DFT results

1. Ga4TeSeS2 (space group Cm, No. 8), -1% isotropic strain within the (100) plane: PET-OMAD-S+D3(BJ) (machine-learned potential) lowest Γ-point phonon frequency excluding acoustic modes (imaginary reported as negative) 49.49 cm⁻¹
2. Pt3Ba (space group R-3m, No. 166): PBEsol lowest Γ-point phonon frequency excluding acoustic modes (imaginary reported as negative) 25.59 cm⁻¹